Computed values

Within HSE06, a Ga interstitial defect (Ga_i) in 4H-SiC (at the global minimum of its migration energy profile) (remark: a rival form or path lies close; not checked against measurements) is found to have a defect relaxation volume in charge state +3 at EF = E_VBM of 12.4 Å3 and a relaxation volume in charge state +3 with the Fermi level at the conduction band minimum of 13.5 Å3. Within DD-r2SCAN, As at the O position (As_O) in α-quartz SiO2 in P3221, no. 154 (ground-state structure at each charge state q) (remark: not checked against measurements) is found to have a defect relaxation volume in charge state -1 at EF = E_VBM of 39.6 Å3, a relaxation volume in charge state -1 with the Fermi level at the conduction band minimum of 18.9 Å3, a sensitivity of the defect formation energy to biaxial tensile strain in the (001) plane, charge state -1, electron chemical potential at the VBM of -177 meV/%, a minimum ∂E_form/∂ε over orientations, uniaxial tension along [100] with lateral relaxation, charge state -1, Fermi level at Ev of -108 meV/% and a max. dE_f/dε over orientations (uniaxial stress ∥ [100], tensile ε > 0, q = -1, EF = E_VBM) of -56 meV/%. A Si interstitial defect (Si_i) in α-Al2O3 in R-3c, no. 167 (at the global minimum of its migration energy profile) was studied in HSE06 (remark: depends on the cell's size; a rival form or path lies close; not checked against measurements), where its defect relaxation volume in charge state +4 at EF = E_VBM equals 15.3 Å3 and its relaxation volume in charge state +4 with the Fermi level at the conduction band minimum equals 48.2 Å3. Substitutional N (N_C) in cubic diamond (C) (ground-state structure at each charge state q) was studied in r2SCAN, where its relaxation volume in charge state 0 equals 1.6 Å3, its slope of the defect formation energy versus biaxial strain in the (001) plane (tensile positive) for charge state 0 equals -79 meV/%, its minimum ∂E_form/∂ε over orientations, uniaxial tension along [110] with lateral relaxation, charge state 0 equals -119 meV/% and its strain derivative of the defect formation energy for uniaxial stress along [110] (tensile strain positive), charge state 0, maximum over defect orientations equals 41 meV/%. A C interstitial defect (C_i) in m-HfO2 (at the global minimum of its migration energy profile) was studied in PBEsol (remark: a rival form or path lies close; not checked against measurements), where its defect relaxation volume in charge state -2 at EF = E_VBM equals 14.4 Å3 and its relaxation volume in charge state -2 with the Fermi level at the conduction band minimum equals 11.5 Å3. Interstitial In in HfZrO4 in Pc (an ordered alloy, in the lowest form on its migration path) was studied in HSE06 (remark: depends on the cell's size; a rival form or path lies close; not checked against measurements), where its defect relaxation volume in charge state +3 at EF = E_VBM equals 27.5 Å3 and its relaxation volume in charge state +3 with the Fermi level at the conduction band minimum equals 32.8 Å3. Within r2SCAN, interstitial Pd in beta-Ga2O3 in C2/m (in the lowest form on its migration path) (remark: not checked against measurements) is found to have a relaxation volume in charge state 0 of 17.4 Å3. Substitutional Au (Au_Ta) in Ta in Im-3m, no. 229 was studied in PBEsol (remark: this method missed its lab check), where its Ω_rel equals -1.7 Å3, its dE_f/dε for biaxial strain in the (110) plane, tension positive equals 20 meV/% and its dE_f/dε (uniaxial stress ∥ [100], tensile ε > 0) equals 6 meV/%. Mg on Ni's site in NiSi in Pnma was studied in r2SCAN, where its defect relaxation volume (192-site supercell) equals 10.3 Å3, its shortest defect–Si distance equals 2.45 angstrom, its distance of the Mg defect atom from the centre of its site equals 0.17 angstrom and its Bader charge on the Mg point-defect atom equals 1.59 e. Within r2SCAN, a S interstitial defect (S_i) in alpha-GaN (at the global minimum of its migration energy profile) (remark: a rival form or path lies close; not checked against measurements) is found to have a relaxation volume in charge state 0 of 20.5 Å3. Within HSE06, the B–vacancy pair (B_Si–Vac_Si) in Si-I (ground-state structure at each charge state q) is found to have a relaxation volume in charge state 0 of -22.7 Å3, a lowest (most negative or least positive) strain derivative of the formation energy among defect orientations, (001) biaxial tension, q = 0 of 128 meV/%, a maximum dE_f/dε over defect orientations for biaxial tensile strain in the (001) plane, charge state 0 of 266 meV/%, a minimum ∂E_form/∂ε over orientations, uniaxial tension along [110] with lateral relaxation, charge state 0 of 21 meV/% and a strain derivative of the defect formation energy for uniaxial stress along [110] (tensile strain positive), charge state 0, maximum over defect orientations of 229 meV/%. C at the N position (C_N) in sinoite (Si2N2O) (ground-state structure at each charge state q) was studied in HSE06 (remark: not checked against measurements), where its relaxation volume in charge state 0 equals 5.4 Å3. A P interstitial defect (P_i) in RuAl in Pm-3m, no. 221 was studied in r2SCAN (remark: a host atom left its site as it relaxed), where its defect relaxation volume (216-site supercell) equals 21.7 Å3, its shortest defect–Al distance equals 2.16 angstrom and its Bader charge on the P point-defect atom equals -0.88 e.